Simulation summary

## H$_3$LiN$_2$W in P$\bar{6}$m2, #187
r2SCAN results
electronic permittivity by r2SCAN: 6.39

## IrSbTe in P213
r2SCAN results
electronic permittivity by r2SCAN: 17.89